compound; space group; theory; lattice parameter a [angstrom]; b-axis lattice constant [angstrom]; length of lattice vector c [angstrom]; calculated density [g cm⁻³]; mean nearest-neighbor separation [angstrom]; ∠(a, c) of the conventional cell [deg]
PtNb2Se6; C2/m; r2SCAN+D3(BJ); 12.54; 3.383; 10.42; 7.176; 2.525; 116.5